Formula & Space group & Case & Functional & Remark & Result \\
\hline
ZrSn2S6 & - & Sb substituting for Sn in a sheet, 1 in 6 & PBEsol & doubtful & total magnetic moment per cell 0.007 Bohr magnetons; max. atomic spin moment ms 0.001 Bohr magnetons \\
Ge3Si3N8 & C2 & neutral N vacancy (site 4 of 4), 28-atom cell & PBE+D3(BJ) & - & total magnetic moment per cell 0.990 Bohr magnetons; max. atomic spin moment ms 0.142 Bohr magnetons \\
gallium aluminum phosphide GaAlP2 & P-4m2 & neutral V_Al, 32-atom supercell & PBEsol & doubtful: the moment doesn't fit the electron count, so bands are partly filled on this k-mesh & total magnetic moment per cell 1.889 Bohr magnetons; max. atomic spin moment ms 0.160 Bohr magnetons \\
CdZnSiO4 & I212121 & neutral V_Cd, 28-atom supercell & PBEsol & - & total magnetic moment per cell 2 Bohr magnetons; max. atomic spin moment ms 0.196 Bohr magnetons \\
TiTaNi4 intermetallic & F-43m & Hf_Ti, on 1 of 4 sublattice sites & PBE & doubtful & total magnetic moment per cell 2.429 Bohr magnetons \\
magnesium zinc oxide Mg3Zn2O5 & C2/m & neutral V_Zn, 30-atom supercell & mBJ & - & total magnetic moment per cell 2 Bohr magnetons; max. atomic spin moment ms 0.493 Bohr magnetons \\
Sb2SeTe2 & - & neutral V_Sb (next to 6 Te) in a sheet, 35-atom supercell & r2SCAN & doubtful & total magnetic moment per cell 1 Bohr magnetons \\
PbGe3O8 & Immm & Ga_Ge (site 2 of 2), on 1 of 6 sublattice sites & r2SCAN & doubtful: the moment doesn't fit the electron count, so bands are partly filled on this k-mesh & total magnetic moment per cell 0.556 Bohr magnetons; max. atomic spin moment ms 0.121 Bohr magnetons \\